Simulation summary

gas-phase proton-transfer reaction AlH(CH3)2 + PH3 → AlH(CH3)(PH2) + CH4 / ωB97M-V//ωB97X-D3(BJ) / Eckart tunneling coefficient of the highest-lying transition state at 100 °C: 3.7 / Eckart tunneling coefficient of the highest-lying transition state at 200 °C: 2.1 / Eckart tunneling coefficient of the highest-lying transition state at 300 °C: 1.6 / Eckart tunneling coefficient of the highest-lying transition state at 400 °C: 1.4
gas-phase abstraction reaction of Ta(CH3)3Cl2 with CH3 to give Ta(CH2)(CH3)2Cl2 and CH4 / ωB97M-V//ωB97X-D3(BJ) / Eckart tunneling coefficient of the highest-lying transition state at 100 °C: 8 / Eckart tunneling coefficient of the highest-lying transition state at 200 °C: 3.4 / Eckart tunneling coefficient of the highest-lying transition state at 300 °C: 2.3 / Eckart tunneling coefficient of the highest-lying transition state at 400 °C: 1.8
gas-phase abstraction Sc(Me-amd)Cp2 + H → Sc(CH3NC(CH2)NCH3)Cp2 + H2, Me-amd: N,N'-dimethylacetamidinate / ωB97M-V//ωB97X-D3(BJ) / Eckart tunneling coefficient of the highest-lying transition state at 100 °C: 4.5 / Eckart tunneling coefficient of the highest-lying transition state at 200 °C: 2.5 / Eckart tunneling coefficient of the highest-lying transition state at 300 °C: 1.8 / Eckart tunneling coefficient of the highest-lying transition state at 400 °C: 1.6
gas-phase proton-transfer reaction Pt(CH3O)F5 + CH3OH → Pt(CH3O)2F4 + HF / ωB97M-V//ωB97X-D3(BJ) / Eckart tunneling coefficient of the highest-lying transition state at 100 °C: 1 / Eckart tunneling coefficient of the highest-lying transition state at 200 °C: 1 / Eckart tunneling coefficient of the highest-lying transition state at 300 °C: 1 / Eckart tunneling coefficient of the highest-lying transition state at 400 °C: 1
gas-phase proton-transfer reaction Hf(CH3O)Cl3 + CH3OH → Hf(CH3O)2Cl2 + HCl / ωB97M-V//ωB97X-D3(BJ) / Eckart tunneling coefficient of the highest-lying transition state at 100 °C: 1 / Eckart tunneling coefficient of the highest-lying transition state at 200 °C: 1 / Eckart tunneling coefficient of the highest-lying transition state at 300 °C: 1 / Eckart tunneling coefficient of the highest-lying transition state at 400 °C: 1
gas-phase abstraction reaction of Al(C2H5)3 with NH2 to give Al(C2H4)(C2H5)2 and NH3 / ωB97M-V//ωB97X-D3(BJ) / Eckart tunneling coefficient of the highest-lying transition state at 100 °C: 1 / Eckart tunneling coefficient of the highest-lying transition state at 200 °C: 1 / Eckart tunneling coefficient of the highest-lying transition state at 300 °C: 1 / Eckart tunneling coefficient of the highest-lying transition state at 400 °C: 1
metathesis reaction WH(O)2Cl + SiH4 → WH2(O)2 + SiH3Cl in the gas phase / ωB97M-V//ωB97X-D3(BJ) / Eckart tunneling coefficient of the highest-lying transition state at 100 °C: 1.1 / Eckart tunneling coefficient of the highest-lying transition state at 200 °C: 1 / Eckart tunneling coefficient of the highest-lying transition state at 300 °C: 1 / Eckart tunneling coefficient of the highest-lying transition state at 400 °C: 1
gas-phase oxidative addition of PH3 to Ni(CO)3 to form NiH(PH2)(CO)3 / ωB97M-V//ωB97X-D3(BJ) / Eckart tunneling coefficient of the highest-lying transition state at 100 °C: 1.2 / Eckart tunneling coefficient of the highest-lying transition state at 200 °C: 1.1 / Eckart tunneling coefficient of the highest-lying transition state at 300 °C: 1.1 / Eckart tunneling coefficient of the highest-lying transition state at 400 °C: 1.1